| Crystal | Symmetry | Theory | m_net per magnetic atom (spins free to rotate) [Bohr magnetons] |
|---|---|---|---|
| dicopper trioxide | R-3c, no. 167 | r²SCAN+U | 0.00 |